At the DFT (PBEsol) level, the band of the O-H stretch of weakly hydrogen-bonded OH bonded to Si (one mode per cell) at the reacting site after the step O-H* + HfCl4 → O-HfCl3* + HCl on α-cristobalite SiO2(101) with 2.4 OSiMe3 and 2.4 OH per nm² (1.6 nm² cell) (remark: such values missed their lab check in r2SCAN+rVV10; one of several forms of this termination; the product may have lower forms) shows an ω_harm of 3695 1/cm.